Computed values

H-containing B_Si complex near the interface of HfO2/SiO2 on Si0.75Ge0.25(001) coherently strained to Si (depth 7.3 Å in Si0.75Ge0.25 from interface 1, upper Si0.75Ge0.25(001)/SiO2 interface) was studied in r²SCAN (remark: one site in one model; shallow levels aren't counted), where its charge state stable throughout the band gap of Si0.75Ge0.25 equals 0.00 e. B on Si's site with added H near the interface of SiO2 on Si0.75Ge0.25(001) strained to Si (3.5 Å into the Si0.75Ge0.25 from interface 1) was studied in HSE (remark: one site in one model; shallow levels aren't counted), where its charge state stable throughout the band gap of Si0.75Ge0.25 equals 0.00 e.